Computed values

yttrium palladium telluride (Y6PdTe5) [C2/m] | r2SCAN+rVV10 | Te 5p orbital occupancy per atom 4.6 | DOS-weighted average of E − EF over occupied Te 5p states -4.15 eV
potassium bismuth fluoride (K3BiF8) [C2/c] | r2SCAN meta-GGA | F 2p orbital occupancy per atom 5.6 | occupied F 2p band centre relative to the VBM -1.32 eV
Ba3NbP3O [Pnma] | r2SCAN+rVV10 | Ba 5p orbital occupancy per atom 6.0 | occupied Ba 5p band centre relative to the VBM -12.68 eV | Nb 4d orbital occupancy per atom 3.7 | occupied Nb 4d band centre relative to the VBM -2.60 eV | P 3p orbital occupancy per atom 4.4 | occupied P 3p band centre relative to the VBM -1.26 eV
scandium rhodium carbide (Sc3RhC4) [C2/m] | r2SCAN meta-GGA | Sc 3d orbital occupancy per atom 1.8 | DOS-weighted average of E − EF over occupied Sc 3d states -3.09 eV | Rh 4d orbital occupancy per atom 8.0 | DOS-weighted average of E − EF over occupied Rh 4d states -3.31 eV | C 2p orbital occupancy per atom 3.3 | DOS-weighted average of E − EF over occupied C 2p states -4.58 eV
SrZnAs2O7 [P21/c] | r2SCAN meta-GGA | Zn 3d orbital occupancy per atom 9.9 | occupied Zn 3d band centre relative to the VBM -3.83 eV | As 4s orbital occupancy per atom 0.5 | occupied As 4s band centre relative to the VBM -8.50 eV | As 4p orbital occupancy per atom 1.2 | occupied As 4p band centre relative to the VBM -4.63 eV
C12H15ClN4O3 [P-1] | r2SCAN+rVV10 | C 2p orbital occupancy per atom 2.6 | occupied C 2p band centre relative to the VBM -5.29 eV | H 1s orbital occupancy per atom 0.6 | occupied H 1s band centre relative to the VBM -6.47 eV | O 2p orbital occupancy per atom 4.7 | occupied O 2p band centre relative to the VBM -3.99 eV
TbMo2SbO9 [C2/c] | r2SCAN meta-GGA | Tb 5d orbital occupancy per atom 1.1 | occupied Tb 5d band centre relative to the VBM -3.44 eV | Mo 4d orbital occupancy per atom 3.4 | occupied Mo 4d band centre relative to the VBM -4.27 eV | Sb 5s orbital occupancy per atom 1.5 | occupied Sb 5s band centre relative to the VBM -5.60 eV
Mg3In4Bi5 intermetallic [C2/m] | r2SCAN+rVV10 | In 5s orbital occupancy per atom 1.5 | DOS-weighted average of E − EF over occupied In 5s states -4.70 eV | In 5p orbital occupancy per atom 1.7 | Bi 6s orbital occupancy per atom 1.8 | DOS-weighted average of E − EF over occupied Bi 6s states -10.90 eV | Bi 6p orbital occupancy per atom 3.6
Sc3MgAl12 intermetallic [P4/mmm] | r2SCAN meta-GGA | Sc 3d orbital occupancy per atom 2.2 | DOS-weighted average of E − EF over occupied Sc 3d states -2.16 eV | Al 3p orbital occupancy per atom 2.2 | DOS-weighted average of E − EF over occupied Al 3p states -3.74 eV
TlCaAsCl6 [P312] | r2SCAN+rVV10 | Cl 3p orbital occupancy per atom 5.5 | occupied Cl 3p band centre relative to the VBM -2.38 eV
AgAu2In2 intermetallic [Pmmn] | r2SCAN meta-GGA | Ag 4d orbital occupancy per atom 9.8 | DOS-weighted average of E − EF over occupied Ag 4d states -4.59 eV | Au 5d orbital occupancy per atom 9.6 | DOS-weighted average of E − EF over occupied Au 5d states -4.94 eV | In 5s orbital occupancy per atom 1.3 | DOS-weighted average of E − EF over occupied In 5s states -5.67 eV
Gd5Ge3C [P63/mcm] | r2SCAN meta-GGA | Gd 5d orbital occupancy per atom 2.0 | Gd 4f orbital occupancy per atom 7.0 | DOS-weighted average of E − EF over occupied Gd 4f states -4.86 eV | Ge 4s orbital occupancy per atom 1.4 | DOS-weighted average of E − EF over occupied Ge 4s states -7.85 eV | Ge 4p orbital occupancy per atom 3.1
NaHg5 intermetallic [Cmmm] | r2SCAN meta-GGA | Hg 5d orbital occupancy per atom 10 | DOS-weighted average of E − EF over occupied Hg 5d states -7.26 eV
Ba2InSnS5 [Cmc21] | r2SCAN+rVV10 | Ba 5p orbital occupancy per atom 6.0 | DOS-weighted average of E − EF over occupied Ba 5p states -13.54 eV | In 5s orbital occupancy per atom 1.1 | DOS-weighted average of E − EF over occupied In 5s states -6.60 eV | In 5p orbital occupancy per atom 1.5 | Sn 5s orbital occupancy per atom 1.4
yttrium zirconium antimonide (YZrSb) [P4/nmm] | r2SCAN+rVV10 | Sb 5p orbital occupancy per atom 3.7 | DOS-weighted average of E − EF over occupied Sb 5p states -3.44 eV
Ti3Pd12Ag [P4/mmm] | r2SCAN meta-GGA | Ti 3d orbital occupancy per atom 2.6 | DOS-weighted average of E − EF over occupied Ti 3d states -2.56 eV | Pd 4d orbital occupancy per atom 9.3 | DOS-weighted average of E − EF over occupied Pd 4d states -2.94 eV | Ag 4d orbital occupancy per atom 9.8 | DOS-weighted average of E − EF over occupied Ag 4d states -4.21 eV
YZn9In2 [R-3m] | r2SCAN meta-GGA | Y 4d orbital occupancy per atom 2.8 | DOS-weighted average of E − EF over occupied Y 4d states -2.64 eV | Zn 3d orbital occupancy per atom 10 | DOS-weighted average of E − EF over occupied Zn 3d states -8.07 eV | In 5s orbital occupancy per atom 1.5 | DOS-weighted average of E − EF over occupied In 5s states -5.50 eV
lanthanum titanium oxide (La3Ti2O7) [Fmmm] | r2SCAN+U | La 5d orbital occupancy per atom 1.2 | DOS-weighted average of E − EF over occupied La 5d states -5.84 eV | La 4f orbital occupancy per atom 0.3 | DOS-weighted average of E − EF over occupied La 4f states -3.86 eV | Ti 3d orbital occupancy per atom 2.2 | DOS-weighted average of E − EF over occupied Ti 3d states -4.47 eV
americium oxychloride (AmOCl) [P4/nmm] | r2SCAN meta-GGA | Am 6d orbital occupancy per atom 1.2 | DOS-weighted average of E − EF over occupied Am 6d states -4.37 eV | Am 5f orbital occupancy per atom 6.2 | DOS-weighted average of E − EF over occupied Am 5f states -0.85 eV | O 2p orbital occupancy per atom 4.7 | DOS-weighted average of E − EF over occupied O 2p states -3.71 eV
AcURu2 [R-3m] | r2SCAN meta-GGA | U 5f orbital occupancy per atom 2.9 | DOS-weighted average of E − EF over occupied U 5f states -1.63 eV | Ru 4d orbital occupancy per atom 7.1 | DOS-weighted average of E − EF over occupied Ru 4d states -2.71 eV
Cs2K2B10O17 [C2/c] | r2SCAN meta-GGA | O 2p orbital occupancy per atom 4.9 | occupied O 2p band centre relative to the VBM -3.13 eV
Y2Zn7Ga intermetallic [P-4m2] | r2SCAN meta-GGA | Ga 4p orbital occupancy per atom 3.3 | DOS-weighted average of E − EF over occupied Ga 4p states -3.00 eV
silver nickel titanium sulfide (Ag2NiTi2S6) [P-31m] | r2SCAN meta-GGA | S 3p orbital occupancy per atom 4.7 | occupied S 3p band centre relative to the VBM -3.22 eV
Sr3Pt2Sn4 intermetallic [C2/m] | r2SCAN meta-GGA | Pt 5d orbital occupancy per atom 9.2 | DOS-weighted average of E − EF over occupied Pt 5d states -3.27 eV | Sn 5s orbital occupancy per atom 1.6 | DOS-weighted average of E − EF over occupied Sn 5s states -7.41 eV | Sn 5p orbital occupancy per atom 3.2 | DOS-weighted average of E − EF over occupied Sn 5p states -2.51 eV